| formula | symmetry | system | method | result |
|---|---|---|---|---|
| Se<sub>4</sub>Sn<sub>5</sub>Te | R-3m | on the lattice of Pb5Se4Te | PET-MAD-S 1.6 (machine-learned potential) | lowest optical phonon at the zone centre (negative if imaginary) -69.86 cm⁻¹ |
| Br<sub>2</sub>H<sub>5</sub>N | Imm2 | - | LDA | lowest optical phonon at the zone centre (negative if imaginary) 59.84 cm⁻¹ |
| BLi<sub>2</sub>N<sub>2</sub>Rb | I4/mmm | - | PBEsol | lowest optical phonon at the zone centre (negative if imaginary) 115.3 cm⁻¹; mean electronic relative permittivity 3.776; mean lattice thermal conductivity at 300 K 3.173 W/(m K); lattice thermal conductivity across the c axis at 300 K 3.569 W/(m K); mean lattice thermal conductivity at 300 K with a single isotope of each element 3.196 W/(m K); long-wavelength refractive index (mean over directions) 1.943 |
| InOSn<sub>3</sub> | Pm-3m | +2% biaxial strain in the (001) plane | PBEsol | lowest optical phonon at the zone centre (negative if imaginary) -189.8 cm⁻¹ |
| AgLuMg<sub>2</sub> | F-43m | - | HSE06 | lowest optical phonon at the zone centre (negative if imaginary) 92.20 cm⁻¹ |
| Ga2Al2P3Sb | R3m | - | HSE06 | lowest optical phonon at the zone centre (negative if imaginary) 52.90 cm⁻¹ |
| AsO<sub>5</sub>Ta | P4/nmm | -2.4% uniaxial strain along [110] | r2SCAN | lowest optical phonon at the zone centre (negative if imaginary) -92.63 cm⁻¹; mean electronic relative permittivity 3.928; long-wavelength refractive index (mean over directions) 1.982 |
| Cd<sub>4</sub>GaLa<sub>2</sub>SnZn<sub>2</sub> | C222 | on the lattice of La2Au4Zn2GaSn | r2SCAN | lowest optical phonon at the zone centre (negative if imaginary) -33.45 cm⁻¹ |
| AlGaMgSSeTe<sub>2</sub> | P1 | +1% biaxial strain in the (010) plane | PBEsol | lowest optical phonon at the zone centre (negative if imaginary) 63.20 cm⁻¹; mean electronic relative permittivity 7.075; long-wavelength refractive index (mean over directions) 2.660 |
| LiPtTaZn | F-43m | - | PBEsol | lowest optical phonon at the zone centre (negative if imaginary) 162.9 cm⁻¹; birefringence (extraordinary less ordinary index) 0.000 |
| CuNiSi<sub>2</sub>Ta | I-4m2 | - | PBEsol | lowest optical phonon at the zone centre (negative if imaginary) 138.7 cm⁻¹ |
| CaInVF6 | P312 | -1.5% uniaxial strain along [0001] | PBEsol | lowest optical phonon at the zone centre (negative if imaginary) 44.92 cm⁻¹ |
| Pb5SnSe3Te3 | P3m1 | - | r2SCAN | lowest optical phonon at the zone centre (negative if imaginary) -39.75 cm⁻¹ |
| As<sub>5</sub>B<sub>2</sub>Ga<sub>3</sub> | R3m | - | r2SCAN | lowest optical phonon at the zone centre (negative if imaginary) 51.72 cm⁻¹ |
| Ge<sub>7</sub>Si<sub>3</sub>Sn<sub>2</sub> | P3m1 | - | r2SCAN | lowest optical phonon at the zone centre (negative if imaginary) 38.72 cm⁻¹ |
| Ca<sub>6</sub>Se<sub>8</sub>Zr | Fm-3m | -1.5% biaxial strain in the (001) plane | PET-MAD-S 1.6 (machine-learned potential) | lowest optical phonon at the zone centre (negative if imaginary) 59.24 cm⁻¹ |
| LiTe<sub>2</sub>V | P6<sub>3</sub>/mmc | +2% biaxial strain in the (0001) plane | HSE06 | lowest optical phonon at the zone centre (negative if imaginary) 37.00 cm⁻¹ |
| BaFeCoP2 | I-4m2 | - | r2SCAN | lowest optical phonon at the zone centre (negative if imaginary) 99.03 cm⁻¹ |
| AlBLi<sub>2</sub>S<sub>4</sub> | I-4 | - | MACE-MPA-0+D3(BJ) (machine-learned potential) | lowest optical phonon at the zone centre (negative if imaginary) 129.1 cm⁻¹ |
| OTi<sub>6</sub> | P-31m | -1% biaxial strain in the (11-20) plane | GFN1-xTB (tight binding) | lowest optical phonon at the zone centre (negative if imaginary) 159.9 cm⁻¹ |
| Cd<sub>2</sub>STe | Pmn2<sub>1</sub> | at 2 GPa | PBEsol | lowest optical phonon at the zone centre (negative if imaginary) 26.70 cm⁻¹ |
| Ba<sub>3</sub>Ga<sub>4</sub>Si<sub>4</sub>Sr | P-6m2 | -2.25% uniaxial strain along [0001], other dimensions held | r2SCAN | lowest optical phonon at the zone centre (negative if imaginary) -26.35 cm⁻¹ |
| AuInLiY | F-43m | on the lattice of LiYAuAl | PBEsol | lowest optical phonon at the zone centre (negative if imaginary) 134.6 cm⁻¹; birefringence (extraordinary less ordinary index) 0.000 |
| STeTi | P-3m1 | - | rVV10 | lowest optical phonon at the zone centre (negative if imaginary) 32.09 cm⁻¹ |